Calculated properties

Crystal  Symmetry  Theory  Remark  Heat of formation [eV atom⁻¹]
orthorhombic InGa3Sb2As2  Pmm2, #25  DFT (PBEsol)  -  -0.16
cubic Ba2AuCu  Fm-3m, #225  DFT (r2SCAN)  -  -0.32
TiWRu4Al2  P4/mmm  hybrid DFT (HSE06)  -  -0.90
YScCu2O2S2  P4mm  DFT (r2SCAN)  -  -2.18
CdIn2SnO6  R-3  DFT (PBEsol)  -  -1.49
orthorhombic BaAl2Se4  Cccm, #66  r2SCAN+D4  -  -1.52
orthorhombic SrScPt2Ga4  Amm2, #38  WC  doubtful: it includes the strain energy of another functional's geometry  -0.76
MgTaNi2  P4/mmm  DFT (r2SCAN)  -  -0.17